| Formula | System | Functional | Remark | E_B(Ge 3d5/2) (adsorbate-free surface E_vac = 0, calibrated to one experimental line) [eV] | Ge 3d5/2 core-level shift with respect to the substrate line [eV] | Initial-state contribution to the substrate-referenced germanium 3d5/2 binding-energy shift [eV] | Final-state contribution to the Ge 3d5/2 core-level shift relative to the substrate peak [eV] |
|---|---|---|---|---|---|---|---|
| OH/H-terminated Ge(100)-(2×1) (one of each per dimer, all OH on the same side of the dimer row) | surface Ge atom (bonded to 3 Ge, and to C of the adsorbate; 1.5 Å below the adsorbate-free surface's top heavy atom) beside reacted ZnEt2 (split into C2H6OZn (with OH from the slab, on O) and C2H5 (on Ge)), coverage 0.78 × 10¹⁴ cm⁻² | r²SCAN ΔSCF on r²SCAN+rVV10 geometries | its lab check passed, but had no case like this; a 3p hole stands in for the 3d one; other products may be lower | 33.92 | 0.08 | -0.09 | 0.17 |